PET-OMAD-S (machine-learned potential) run on InGa₂P₃ in P3m1, #156, under biaxial strain of +1.5% in the (0001) plane, other dimensions fixed finished: strain energy Es = 5.177 meV/atom, mean biaxial stress (tension positive) = 2.465 GPa
PET-OMat-S (machine-learned potential) run on FeCoPtNi in Pmmm, #47, -1% axial strain in the [010] direction finished: strain energy Es = 0.525 meV/atom, uniaxial stress σ (positive in tension) = -1.338 GPa